Calculated properties

At the HSE level, neutral V_O in cubic Zr₄O (space group No. 221) (40-atom supercell, O-rich conditions) (remark: doubtful: it includes the strain energy of another functional's geometry) shows an E_f of 6.3 eV.